DFT results

| crystal | case | theory | remark | O K-edge XAS peak cross-section (1st of 3 peaks) [Mb] | O K-edge absorption cross section at the 2nd of 3 peaks [Mb] | maximum cross-section of the 3rd of 3 peaks in the O K-edge absorption spectrum [Mb] |
|---|---|---|---|---|---|---|
| a-InGaZnO4 (cooling rate 270 K/ps) | O atom (neighbours Ga at 1.85 Å (which has 4 O), Ga at 1.89 Å (4 O), In at 2.09 Å (5 O)), defect-free, melt-quenched sample 6, broadened by 1 eV, energy scale aligned to the experimental peak of ZnO | r²SCAN with a full core hole | not checked against measurements; a learned potential made the glass | 1.28 | 0.52 | 0.51 |